First-principles data

Task: estimate the PET-OMAD-S+D3(BJ) (machine-learned potential) result for the (001) face of cesium iodide (CsI3) in Pnma (film thickness 15.7 Å).
Answer: surface energy per unit area 0.26 J/m²

Q: What does MACE-MPA-0 (machine-learned potential) give for the (100) surface of BaH2 in Pnma (9.9 Å film)?
A: The surface energy per unit area is 0.44 J/m².

Q: What does MACE-MPA-0+D3(BJ) (machine-learned potential) give for In2GaSe2S in Cm (remark: without LO-TO splitting)?
A: The top zone-centre optical mode is 283 1/cm.

Task: estimate the HSEsol result for V2FeMnLi2O8 in C2/m.
Answer: magnetic moment 0.64 μB per atom

Q: What does HSE06@PBE give for neutral interstitial S in Al2SeS in R3m (28-atom simulation cell)?
A: The theoretical maximum bandgap in the neighbourhood of the Fermi energy is 2.118 eV and the theoretical electronic gap between occupied and empty levels is 2.118 eV.

Task: estimate the DFT (PBE) result for the alpha-MoB (110) surface (film thickness 4.4 Å).
Answer: theoretical electronic band gap 0.00 eV
Experimentally, bulk MoB (α, I41/amd) has a band gap of 0 eV (metallic, no gap).

Task: estimate the revPBE result for BaSr2Hg3 intermetallic in P-3m1.
Answer: product of resistivity and electron mean free path along the c direction 17.16 10⁻¹⁶ Ω m²

Q: What does DFT (PBEsol) give for an Au substitutional on Ag in SmAgCu4 intermetallic in F-43m (1 of 4 replaced) (remark: not the ground state)?
A: The a is 7.100 angstrom, the average nearest-neighbor distance at the 16-coordinate dopant site is 2.974 angstrom and the per-atom volume change ΔV/V0 is -0.174 %.

Task: estimate the DFT (LDA) result for the (001) surface of HfWO4 in P21/c (7.7 Å film).
Answer: ⟨dNN⟩ 1.910 angstrom, slab thickness d between the centres of the outermost atoms 6.808 angstrom and separation of the closest pair of atoms 1.784 angstrom

Task: estimate the DFT (PBEsol) result for the (010) face of NiCu3 intermetallic in C2/m (film thickness 7.5 Å).
Answer: ⟨dNN⟩ 2.424 angstrom, slab thickness d between the centres of the outermost atoms 6.151 angstrom and separation of the closest pair of atoms 2.355 angstrom

Q: What does DFT (PBEsol) give for a neutral Mo vacancy defect (site 5 of 5) in tungsten molybdenum nitride (WMo7N8) in Cm (32-atom simulation cell)?
A: The DOS within ~0.4 eV of EF is 0.420 states/eV per atom.

Q: What does mBJ give for a Bi substitutional on Si (site 1 of 2) in GeSi5N8 in I-4 (1 of 10 replaced)?
A: The net spin magnetisation per cell is 1 μ_B and the maximum spin magnetic moment on a single atom is 0.180 μ_B.

Q: What does DFT (PBEsol) give for the SnSiO4 (010) surface in Cmmm (film thickness 12.9 Å)?
A: The valence band maximum below the vacuum level is 7.32 eV.

Q: What does HSE06@PBE give for a 2D slab of Mo2S3Se in Cm (2L)?
A: The theoretical Eg (direct) is 1.788 eV.

Q: What does DFT (PBE) give for Ba substituting for La in LaIrSi3 in I4mm (1 in 5)?
A: The DOS within ~0.4 eV of EF is 0.316 states/eV per atom.

Q: What does MACE-MPA-0 (machine-learned potential) give for WSiC2 in P63mc?
A: The atomic volume is 11.7 A^3/atom.

Task: estimate the DFT (PBEsol) result for the (010) face of scandium aluminum nitride (ScAlN2) in Pmmn (film thickness 4.4 Å).
Answer: theoretical electronic band gap 1.42 eV

Task: estimate the MACE-MPA-0+D3(BJ) (machine-learned potential) result for a neutral O vacancy defect (site 3 of 3) in magnesium zinc oxide (MgZn2O3) in Cmc21 (pure-element reservoirs, 24-atom supercell).
Answer: ΔEf 5.44 eV

Task: estimate the DFT (LDA) result for HfTaS2Se2 in P2/m.
Answer: DOS within ~0.2 eV of EF 0.347 states/eV per atom

Q: What does r2SCAN+D3(BJ) give for a 2D slab of B4N3P in R-3m (3L)?
A: The cleavage energy Ecl is 0.32 J/m².

Q: What does DFT (r2SCAN) give for an Ag substitutional on Cu in cobalt copper silicide (CoCuSi4) in R-3m (1 of 4 replaced)?
A: The substitution energy is 1.69 eV.

Task: estimate the PBE+D3(BJ) result for the (10-11) surface of Li2SnN2 in P-3m1 (5.0 Å film) (remark: doubtful: it includes the strain energy of another functional's geometry).
Answer: surface energy per unit area 1.45 J/m²

Q: What does DFT (PBE) give for a neutral Ni vacancy in NiCu2Al3 in P2/m (24-atom cell, from the pure elements)?
A: The ΔEf is 1.30 eV.

Q: What does DFT (PBE) give for the (100) face of calcium arsenide (Ca2As) in I4/mmm (film thickness 6.9 Å)?
A: The ⟨dNN⟩ is 3.029 angstrom, the slab thickness d between the centres of the outermost atoms is 5.676 angstrom and the separation of the closest pair of atoms is 2.843 angstrom.

Task: estimate the DFT (r2SCAN) result for RuIr intermetallic in P-3m1.
Answer: DOS within ~0.2 eV of EF 0.823 states/eV per atom

Q: What does MACE-MPA-0 (machine-learned potential) give for the (010) face of hafnium palladium silicide (HfPdSi) in Pnma (film thickness 9.7 Å)?
A: The surface energy per unit area is 2.12 J/m².

Task: estimate the DFT (PBE) result for the SnGeO4 (001) surface in P-421m (film thickness 12.2 Å).
Answer: valence band maximum below the vacuum level 5.84 eV

Q: What does PET-MAD-S 1.6 (machine-learned potential) give for the (11-20) face of rubidium iridium gold carbide (Rb4IrAuC4) in P-3m1 (film thickness 5.5 Å)?
A: The surface energy per unit area is 0.21 J/m².

Task: estimate the PET-MAD-S 1.6 (machine-learned potential) result for Cs4Ag2SbBi in Amm2.
Answer: VRH shear modulus G 5.98 GPa, VRH-averaged elastic modulus E 15.81 GPa and highest Γ-point phonon frequency of the simulation cell 175.8 1/cm

Task: estimate the rVV10+U result for PbCaTi2O6 in Pmm2.
Answer: theoretical maximum bandgap in the neighbourhood of the Fermi energy 3.056 eV and theoretical electronic gap between occupied and empty levels 3.056 eV

Task: estimate the DFT (PBEsol) result for the Ni2GeSi (010) surface in Pmc21 (film thickness 11.5 Å).
Answer: E_vac − EF 4.21 eV

Task: estimate the DFT (PBE) result for a sheet of TiSnS2Se2 in Cm (1 layer) (remark: doubtful).
Answer: E_vac − EF 5.87 eV